compound  symmetry  method  remark  formation energy from the elements [eV atom⁻¹]
CaFeAuSi2  I-4m2  PET-OMat-S (machine-learned potential)  not the ground state  -0.42
Pd3Ta2S8  P-3m1  PET-OMat-S+D3(BJ) (machine-learned potential)  -  -0.63
Bi4SSe5  C2/m  DFT (PBEsol)  -  -0.29
La2Nb2C3  C2/m  DFT (PBEsol)  -  -0.29
CuCd2Sn3O6  P4mm  DFT-LDA  doubtful: it includes the strain energy of another functional's geometry  -0.98
YAlCO  P63mc  SevenNet-l3i5 (machine-learned potential)  -  -1.69
WPt7  Fm-3m  DFT-LDA  doubtful: it includes the strain energy of another functional's geometry  -0.06
Hf2Ni21C6  Fm-3m  DFT (PBE)  -  -0.03
MgLaNO  Pca21  SevenNet-0 (machine-learned potential)  -  -2.01
Pt4Co4Si3Ge  Pm  r2SCAN meta-GGA  -  -0.36
Rh3Sn4  R-3m  r2SCAN meta-GGA  -  -0.32
ZrSnS4  Imm2  r2SCAN+rVV10  -  -1.17
GdRhGa  P-62m  BEEF-vdW  -  -0.85
Nb2PtPd3  Pmm2  DFT (PBEsol)  -  -0.54
Ca4PbSeI2  P2/m  DFT (PBEsol)  -  -1.33
TlUF6  R-3  DFT (PBEsol)  -  -3.07